DD-r2SCANH with spin-orbit coupling gives Hg3Te2Cl2 (I2_13) a DD-r²SCANH direct–fundamental gap difference Eg,dir − Eg of 0.00 eV.

r2SCAN+rVV10 predicts that thallium fluoride (P4/nmm) has a D_calc of 9.12 g/cm^3 and an atomization energy per atom of 3.51 eV/atom. In experiments on TlF (Pbcm), the density is 8.23 g/cm³ (277 K) and the cohesive energy is 582 kJ/mol (heats of formation).